## NbCu2, (110) film, about 10 Å thick ({100} on the underlying cubic axes)
mBEEF results
vacuum work function: 4.24 eV

## Ru2CoAl2 (space group I4/mmm), (101)-oriented surface, film 9.0 angstroms in thickness
HSE06 results
vacuum work function: 3.87 eV

## Mo4Cr (space group I4/m), (110)-oriented surface, film 4.9 angstroms in thickness
r2SCAN+rVV10 results
vacuum work function: 4.32 eV

## LuB2C (space group Pbam), (010)-oriented surface, film 13.5 angstroms in thickness
r2SCAN+D4 results
vacuum work function: 3.60 eV